Calculated properties

Formula  Space group  System  Method  Result
Zn2SnGeAs4 (100) surface  I-4  11.5 Å thick film  BEEF-vdW  conduction band minimum below the vacuum level 4.71 eV
TiPt6Ga intermetallic  P4/mmm  neutral platinum vacancy (V_Pt) (next to 4 Ga and 8 Pt), 32-atom simulation cell  r²SCAN+SOC  DOS within ~0.4 eV of EF 0.473 states/eV per atom